Computed values

Calculations on Sc2InGaAl2N6 (C2) (C2 order with 43% unlike pairs) with PET-OMat-S (machine-learned potential) yield an E_rel (reference: C2 ordering, 71% unlike pairs) of -1.013 meV per atom.